PdNiCuSn (Pmmm, #47) / HSE06 / bulk modulus 152 GPa